Simulation summary

Compound, System, Theory, Result
free pair of neutral hafnium and tungsten atoms, lowest electronic state found, scalar-relativistic r²SCAN, energy of the next electron configuration found above the lowest at 0.4 Å separation 0.56 eV; energy of the next electron configuration found above the lowest at 0.45 Å separation 0.32 eV; energy of the next electron configuration found above the lowest at 0.5 Å separation 0.03 eV; energy of the next electron configuration found above the lowest at 1.5 Å separation 0.49 eV; energy of the next electron configuration found above the lowest at 1.6 Å separation 0.28 eV; energy of the next electron configuration found above the lowest at 2 Å separation 0.29 eV
an isolated pair of neutral W and Au atoms, lowest electronic state found, scalar-relativistic r²SCAN, energy of the next electron configuration found above the lowest at 1.1 Å separation 0.77 eV; energy of the next electron configuration found above the lowest at 1.2 Å separation 0.55 eV; energy of the next electron configuration found above the lowest at 1.3 Å separation 0.21 eV; energy of the next electron configuration found above the lowest at 1.4 Å separation 0.02 eV; energy of the next electron configuration found above the lowest at 1.5 Å separation 0.07 eV; energy of the next electron configuration found above the lowest at 1.6 Å separation 0.28 eV
free pair of neutral rhodium and palladium atoms, lowest electronic state found, scalar-relativistic r²SCAN, energy of the next electron configuration found above the lowest at 0.35 Å separation 0.62 eV; energy of the next electron configuration found above the lowest at 0.45 Å separation 0.03 eV; energy of the next electron configuration found above the lowest at 0.5 Å separation 0.17 eV; energy of the next electron configuration found above the lowest at 0.6 Å separation 0.47 eV; energy of the next electron configuration found above the lowest at 0.7 Å separation 0.32 eV; energy of the next electron configuration found above the lowest at 0.8 Å separation 0.72 eV
isolated system of two neutral nitrogen atoms, lowest electronic state found, scalar-relativistic r²SCAN, energy of the next electron configuration found above the lowest at 0.05 Å separation 0.28 eV; energy of the next electron configuration found above the lowest at 0.07 Å separation 0.98 eV; energy of the next electron configuration found above the lowest at 0.125 Å separation 0.94 eV; energy of the next electron configuration found above the lowest at 0.15 Å separation 0.60 eV; energy of the next electron configuration found above the lowest at 0.2 Å separation 0.18 eV; energy of the next electron configuration found above the lowest at 0.25 Å separation 0.05 eV
an isolated pair of neutral Cr and Ge atoms, lowest electronic state found, scalar-relativistic r²SCAN, energy of the next electron configuration found above the lowest at 2.2 Å separation 0.01 eV
free pair of neutral aluminum and cadmium atoms, lowest electronic state found, scalar-relativistic r²SCAN, energy of the next electron configuration found above the lowest at 2.6 Å separation 0.60 eV
free pair of neutral scandium and mercury atoms, lowest electronic state found, scalar-relativistic r²SCAN, energy of the next electron configuration found above the lowest at 1.6 Å separation 0.13 eV; energy of the next electron configuration found above the lowest at 1.8 Å separation 0.28 eV; energy of the next electron configuration found above the lowest at 2 Å separation 0.33 eV; energy of the next electron configuration found above the lowest at 2.2 Å separation 0.27 eV; energy of the next electron configuration found above the lowest at 2.4 Å separation 0.18 eV; energy of the next electron configuration found above the lowest at 2.6 Å separation 0.05 eV
an isolated pair of neutral I and Xe atoms, lowest electronic state found, scalar-relativistic r²SCAN, energy of the next electron configuration found above the lowest at 3.25 Å separation 0.57 eV; energy of the next electron configuration found above the lowest at 3.5 Å separation 0.32 eV
free pair of neutral cobalt and palladium atoms, lowest electronic state found, scalar-relativistic r²SCAN, energy of the next electron configuration found above the lowest at 0.3 Å separation 0.19 eV; energy of the next electron configuration found above the lowest at 0.5 Å separation 0.43 eV; energy of the next electron configuration found above the lowest at 0.6 Å separation 0.44 eV; energy of the next electron configuration found above the lowest at 0.7 Å separation 0.42 eV; energy of the next electron configuration found above the lowest at 0.8 Å separation 0.45 eV; energy of the next electron configuration found above the lowest at 0.9 Å separation 0.56 eV
free pair of neutral yttrium and cesium atoms, lowest electronic state found, scalar-relativistic r²SCAN, energy of the next electron configuration found above the lowest at 3.25 Å separation 0.38 eV
free pair of neutral magnesium and lutetium atoms, lowest electronic state found, scalar-relativistic r²SCAN, energy of the next electron configuration found above the lowest at 2.2 Å separation 0.61 eV; energy of the next electron configuration found above the lowest at 2.4 Å separation 0.15 eV; energy of the next electron configuration found above the lowest at 2.6 Å separation 0.18 eV; energy of the next electron configuration found above the lowest at 2.8 Å separation 0.44 eV; energy of the next electron configuration found above the lowest at 3 Å separation 0.30 eV
free pair of neutral nitrogen and indium atoms, lowest electronic state found, scalar-relativistic r²SCAN, energy of the next electron configuration found above the lowest at 1.5 Å separation 0.62 eV; energy of the next electron configuration found above the lowest at 1.6 Å separation 0.01 eV; energy of the next electron configuration found above the lowest at 1.8 Å separation 0.77 eV; energy of the next electron configuration found above the lowest at 2 Å separation 0.16 eV